Within r2SCAN, monoclinic NdTmS3 (P2_1/m) is found to have a cell volume per atom of 22.7 Å³ per atom. Within r2SCAN, orthorhombic CrAu14Sn (Amm2) is found to have a Cr 3d partial density of states at the Fermi level per eV per Cr atom of 0.52, an Au 5d partial density of states at the Fermi level per eV per Au atom of 0.094, a Sn 5s partial density of states at the Fermi level per eV per Sn atom of 0.093 and a Sn 5p partial density of states at the Fermi level per eV per Sn atom of 0.53.